Task: estimate the r2SCAN result for a Re self-interstitial in Re2Al (space group I4/mmm, #139) (remark: not checked against measurements; a lower path may exist).
Answer: pressure derivative of the migration enthalpy, ∂H_m/∂p, for jumps within the basal plane -0.6 Å^3, in-plane attempt frequency ν* (Vineyard), basal plane 35 THz and absolute value of the imaginary vibrational frequency at the transition state for diffusion within the basal plane 1.7 THz

Q: What does r2SCAN give for a Zn atom (with a share of the trapped electrons; neighbours O at 1.94, 1.94 and 2.03 Å; nearest metal In at 2.68 Å; 1.68 Å from the defect) at an O vacancy (charge 0; the missing O was bonded to 1 In and 4 Zn; nearest metals Zn at 1.7 Å, Zn at 1.7 Å, In at 2.3 Å, Zn at 2.3 Å and Zn at 2.4 Å) in amorphous In-Zn oxide (In:Zn = 1:5) (remark: such values missed their lab check; a learned potential made the glass; it may ionize in a larger cell; the sign means little, as η is near 1)?
A: The C_Q(⁶⁷Zn) is 18.1 MHz and the η_Q is 0.92.

Task: estimate the r2SCAN result for an O atom (bonded to 3 In and 1 Ga at 2.04 to 2.22 Å) in a-In–Ga–Zn–O with cation ratio In:Ga:Zn = 1:2:1 (non-defective cell, melt-quench realization 4) (remark: such values missed their lab check; a learned potential made the glass).
Answer: C_Q(¹⁷O) 1.44 MHz and η_Q 0.55

Q: What does r2SCAN on r2SCAN+rVV10 geometries give for an O atom (bonded to H and C, and to Si of the surface) of intact adsorbed MeOH on clean Si0.5Ge0.5(100)-p(2×2) with buckled dimers (coverage = 0.82/nm2) (remark: one random arrangement of the alloy)?
A: The ground-state partial charge on O from Bader analysis is -1.32 e.